Computed values

[GGA-PBEsol] Ni4Cu3 (R3): DOS within ~0.2 eV of E_F = 1.127 states/eV per atom, spin polarization near E_F = -51.06 %, G_VRH = 82.95 GPa, modulus of elasticity (Hill average) = 219.1 GPa, C11 = 343.0 GPa, C12 = 147.1 GPa
[HSE06] Al1 Ba2 Rh2 (R-3m): DOS within ~0.2 eV of E_F = 0.524 states/eV per atom
[WC] Cd1 In1 Pt2 (Pmm2): DOS within ~0.2 eV of E_F = 0.278 states/eV per atom, ⟨v_F⟩ = 10.82 10⁵ m/s
[BEEF-vdW] Hf1 N4 V1 Zr2 (Pmmm): DOS within ~0.2 eV of E_F = 0.508 states/eV per atom, largest local magnetic moment (spin contribution) = 0.000 μB
[HSE06] C2 Sc2 V1 (C2/c): DOS within ~0.2 eV of E_F = 0.316 states/eV per atom
[HSEsol] YAg2Zn2 (I4/mmm), +2.4% biaxial strain in the (110) plane, other dimensions held: DOS within ~0.2 eV of E_F = 0.450 states/eV per atom, E_strain = 13.19 meV per atom, mean in-plane stress (negative in compression) = 4.312 GPa
[optB88-vdW] delafossite PdCoO2 (R-3m), +1.6% biaxial strain in the (10-10) plane, other dimensions held: DOS within ~0.2 eV of E_F = 0.222 states/eV per atom, ⟨v_F⟩ = 4.026 10⁵ m/s, E_strain = 8.926 meV per atom, mean in-plane stress (negative in compression) = 8.004 GPa
[HSE06] Cu8 Ni1 Pt1 (P2/m): DOS within ~0.2 eV of E_F = 0.271 states/eV per atom